DD-PBE0 on HSE06 geometries gives the Be-C pair (BeB–CN) in c-BN (charge -1, spin 1/2, about C3v symmetry, nucleus: B with 1 C at 1.55 Å and 3 N at 1.57 to 1.59 Å, 1.55 Å from the atom with the most spin, mean of 3 alike) an isotropic ¹¹B hyperfine coupling a of -14.0 MHz, an axial ¹¹B hyperfine coupling b (A∥ = a + 2b) of 3.07 MHz, a quadrupole coupling eQVzz/h of ¹¹B of -1.53 MHz and a net spin on the atom (in its Voronoi cell) of 0.006 electrons.